Calculated properties

compound, space group, case, functional, result, expt.
PrNi2Bi2, P4/nmm, "(110) surface, spin-unpolarized", DFT (r2SCAN), surface energy 0.78 J/m2, -
HfS3, P21/m, -, hybrid DFT (HSE06), calculated band gap 1.99 eV, "optical gap = 2.8 eV (ZrSe3 type, optical absorption)"